DFT results

BeCo2Si (beryllium cobalt silicide) (space group Fm-3m, cubic), lattice fixed to that of MnCo2Si by PBEsol → density of states within about 0.2 eV of the Fermi level 0.513 states/eV per atom, mean Fermi velocity 2.803 10⁵ m/s, largest spin moment on one atom 0.000 μB, Drude plasma energy (mean over directions) 4.144 eV, resistivity times mean free path, ρλ (mean over directions) 14.78 10⁻¹⁶ Ω m²
KNi2Se2 (potassium nickel selenide) (space group I4/mmm, tetragonal), +2.4% (001) biaxial strain by LAK → density of states within about 0.2 eV of the Fermi level 1.032 states/eV per atom
Cd-In compound Cd3In (space group Immm, orthorhombic), +1.6% strain along [100], no Poisson relaxation by PBE+D3(BJ) → density of states within about 0.2 eV of the Fermi level 0.358 states/eV per atom, mean Fermi velocity 11.54 10⁵ m/s, uniaxial stress, positive in tension 1.174 GPa
Ag-Cu-Sn compound Ag3Cu3Sn2 (space group R3m, rhombohedral) by PBE → density of states within about 0.2 eV of the Fermi level 0.232 states/eV per atom
NbSTe (space group P-6m2) by r2SCAN → density of states within about 0.2 eV of the Fermi level 1.143 states/eV per atom
SnSi2 (space group P3m1), on the lattice of GeSi2 by r2SCAN → density of states within about 0.2 eV of the Fermi level 0.060 states/eV per atom
Li2FeNiO4 (lithium iron nickel oxide) (space group I-4m2, tetragonal), +1.6% (110) biaxial strain by vdW-DF-cx → density of states within about 0.2 eV of the Fermi level 0.589 states/eV per atom, spin polarisation near the Fermi level -45.41 %, largest spin moment on one atom 2.884 μB
Sr2NbTiO6 (strontium niobium titanium oxide) (space group P4/mmm, tetragonal) by revTPSS → density of states within about 0.2 eV of the Fermi level 0.201 states/eV per atom